{"formula": "FLaS", "sg": "P4/nmm, no. 129", "lab value": "density 5.54 g/cm³ (tetragonal PbFCl type, 298 K, directly measured, not X-ray)", "xc": "r²SCAN", "density [g/cm³]": 5.50, "energy above competing phases [meV/atom]": -43, "cohesive energy [eV/atom]": 6.05}
{"formula": "As₂Lu₃Te", "sg": "P6₃/mmc, no. 194", "xc": "r²SCAN+rVV10", "density [g/cm³]": 9.26, "energy above competing phases [meV/atom]": -20, "cohesive energy [eV/atom]": 5.40, "states at Fermi level [per eV per atom]": 0.22}
{"formula": "Cu₃NiSi₄Y₄", "sg": "P6₃/mmc, no. 194", "xc": "r²SCAN", "density [g/cm³]": 5.37, "energy above competing phases [meV/atom]": 5, "cohesive energy [eV/atom]": 5.05, "states at Fermi level [per eV per atom]": 0.29}
{"formula": "Ga2Si2O7", "sg": "P-1", "xc": "r²SCAN", "density [g/cm³]": 4.22, "cohesive energy [eV/atom]": 5.74}
{"formula": "AgS₂Sc", "sg": "C2, no. 5", "xc": "r²SCAN", "density [g/cm³]": 4.55, "energy above competing phases [meV/atom]": -8, "cohesive energy [eV/atom]": 4.63}
{"formula": "palmierite-type Ba₃Nb₂O₈", "xc": "r²SCAN", "density [g/cm³]": 5.32, "energy above competing phases [meV/atom]": 24, "cohesive energy [eV/atom]": 6.37}
{"formula": "AuKPo₂", "sg": "P4/mbm, no. 127", "xc": "r²SCAN+rVV10", "density [g/cm³]": 7.87, "energy above competing phases [meV/atom]": 42, "cohesive energy [eV/atom]": 2.84}
{"formula": "InNaTe", "sg": "Cmcm, no. 63", "xc": "r²SCAN+rVV10", "density [g/cm³]": 4.69, "energy above competing phases [meV/atom]": 7, "cohesive energy [eV/atom]": 2.80}